Calculated properties

monoclinic (P21/c) Hf0.75Zr0.25O2 with Mg on 6.25% of the cation sites and compensating vacancies on 3.12% of the O sites, stress-free, one quasi-random Hf23Zr7Mg2O62 cell
functional: r2SCAN+rVV10
average Bader charge of Mg: 1.77 e
average Bader charge of Hf: 2.72 e
average Bader charge of Zr: 2.68 e
average Bader charge of O: -1.37 e

monoclinic (P21/c) ZrO2 with Mg on 6.25% of the cation sites and Mo on 6.25% of the cation sites, stress-free, one quasi-random Zr28Mg2Mo2O64 cell
functional: r2SCAN+rVV10
average Bader charge of Mg: 1.77 e
average Bader charge of Zr: 2.68 e
average Bader charge of Mo: 2.85 e
average Bader charge of O: -1.32 e